Computed values

1. Ga2Al2Te2SeS, two-dimensional crystal: r²SCAN (remark: doubtful) ionization energy 5.8 eV
2. Ga2InPSb2 in P3m1, #156, neutral vacant phosphorus site (Va_P), 24-atom cell, from the pure elements: PET-MAD-S 1.6 (machine-learned potential) ΔE_f 2.6 eV
3. Cs2BrCl(11-20) in R-3m, #166, 10.0 Å film: LAK CBM depth below vacuum 1.1 eV
4. RuC2 in Pmmn, #59: PBEsol density of states within about 0.4 eV of the Fermi energy 0.520 states/eV per atom